| Formula | Symmetry | System | Theory | Result |
|---|---|---|---|---|
| orthorhombic PdW2B2 | Immm | - | r2SCAN | bulk elastic modulus 311 GPa |
| fluorite-type CoSi2 | Fm-3m | at 5 GPa | PBE | density of electronic states g(E) within roughly 0.2 eV on either side of the Fermi level 0.339 states/eV per atom; Fermi velocity averaged over the Fermi surface 7.508 10⁵ m/s |